Calculated properties

Pd3Cd7 (space group Im-3m), on the lattice of Pd3Ga7 / PBEsol (remark: doubtful) / density of states within about 0.4 eV of the Fermi energy: 0.326 states/eV per atom
In$_3$Co (space group #136), +1.6% biaxial strain in the (100) plane / r2SCAN / density of states within about 0.4 eV of the Fermi energy: 0.437 states/eV per atom / strain energy: 4.649 meV atom⁻¹ / average of the two in-plane principal stresses (tension taken as positive): 2.157 GPa
Hf$_7$TaN$_4$ (space group #156), -0.8% biaxial strain in the (0001) plane / PBEsol / density of states within about 0.4 eV of the Fermi energy: 0.593 states/eV per atom / strain energy: 2.509 meV atom⁻¹ / average of the two in-plane principal stresses (tension taken as positive): -3.380 GPa
PtIrRaO$_6$ (space group #163) / PBEsol / density of states within about 0.4 eV of the Fermi energy: 0.634 states/eV per atom / spin polarization near the Fermi level: 7.16 % / largest on-site spin moment: 0.475 μB / energy per atom referenced to the P312 atomic arrangement: -0.199 meV atom⁻¹
Pt$_4$BaO$_8$ (space group #166) / r2SCAN-L (remark: doubtful: a missing or small moment may come from starting with too little spin, or none) / density of states within about 0.4 eV of the Fermi energy: 0.652 states/eV per atom
GaTaF$_3$ (space group #221), on the lattice of VGaF3 / r2SCAN (remark: doubtful: a missing or small moment may come from starting with too little spin, or none) / density of states within about 0.4 eV of the Fermi energy: 0.972 states/eV per atom
Ga$_3$Fe$_{13}$ (space group #38) / SCAN / density of states within about 0.4 eV of the Fermi energy: 0.540 states/eV per atom / spin polarization near the Fermi level: -37.52 % / largest on-site spin moment: 2.676 μB
Ta3Al2S6 (space group R32) / sX-LDA / density of states within about 0.4 eV of the Fermi energy: 0.226 states/eV per atom
Zn$_7$S$_5$SeTe (space group #160) / r2SCAN / density of states within about 0.4 eV of the Fermi energy: 0.116 states/eV per atom
Zr2CrHf2Mn (space group Cmcm) / PBEsol / density of states within about 0.4 eV of the Fermi energy: 1.138 states/eV per atom
PtSn$_2$WS$_8$ (space group #10) / vdW-DF2 / density of states within about 0.4 eV of the Fermi energy: 0.244 states/eV per atom
Co$_7$Rh$_2$Ru$_3$ (space group #156) / r2SCAN / density of states within about 0.4 eV of the Fermi energy: 0.971 states/eV per atom / spin polarization near the Fermi level: -29.81 % / largest on-site spin moment: 2.002 μB